HSE06 hybrid DFT gives the double perovskite Sr$_{2}$LuNbO$_{6}$(010) surface (5.8 Å film) a calculated smallest direct gap of 4.349 eV.